| Crystal | Symmetry | System | Theory | Result |
|---|---|---|---|---|
| NaLiSiH6 | F-43m, No. 216 | +0.5% uniaxial strain along [111] | PET-OMAD-S (machine-learned potential) | wavenumber of the lowest-lying optical phonon at the Brillouin zone centre (negative if imaginary) -158.2 1/cm |
| In2GaAlAs4 | Cm, No. 8 | - | r²SCAN | wavenumber of the lowest-lying optical phonon at the Brillouin zone centre (negative if imaginary) 48.28 1/cm |
| GaAlBN3 | P3m1, No. 156 | - | PET-MAD-S 1.6 (machine-learned potential) | wavenumber of the lowest-lying optical phonon at the Brillouin zone centre (negative if imaginary) 150.2 1/cm |
| Ge3C | P3m1, No. 156 | - | GFN1-xTB (tight binding) | wavenumber of the lowest-lying optical phonon at the Brillouin zone centre (negative if imaginary) 59.08 1/cm |
| MoSe2 | - | sheet, -2.4% uniaxial strain in its plane, at right angles to a shortest lattice vector | LDA | wavenumber of the lowest-lying optical phonon at the Brillouin zone centre (negative if imaginary) 170.9 1/cm |
| CdZrCSe | P3m1, No. 156 | +2% uniaxial strain along [0001], other dimensions held | SevenNet-l3i5 (machine-learned potential) | wavenumber of the lowest-lying optical phonon at the Brillouin zone centre (negative if imaginary) 70.46 1/cm |
| KNbWO6 | Imma, No. 74 | - | MACE-MPA-0+D3(BJ) (machine-learned potential) | wavenumber of the lowest-lying optical phonon at the Brillouin zone centre (negative if imaginary) -88.23 1/cm |
| zincblende CdS | - | +3% biaxial strain in the (111) plane, other dimensions held | PBE | wavenumber of the lowest-lying optical phonon at the Brillouin zone centre (negative if imaginary) 189.7 1/cm |
| Pb3S2Se | P-3m1, No. 164 | +1.5% uniaxial strain along [0001], other dimensions held | PBEsol | wavenumber of the lowest-lying optical phonon at the Brillouin zone centre (negative if imaginary) 42.44 1/cm |
| GdGa3O6 | Cm | - | MACE-MPA-0 (machine-learned potential) | wavenumber of the lowest-lying optical phonon at the Brillouin zone centre (negative if imaginary) 53.21 1/cm |
| LaYO3 | P3m1, No. 156 | at 10 GPa | PBEsol | wavenumber of the lowest-lying optical phonon at the Brillouin zone centre (negative if imaginary) 134.0 1/cm; mean electronic dielectric constant ε_∞ 4.812 |
| CdInScO4 | R3m, No. 160 | - | SevenNet-l3i5 (machine-learned potential) | wavenumber of the lowest-lying optical phonon at the Brillouin zone centre (negative if imaginary) 58.23 1/cm |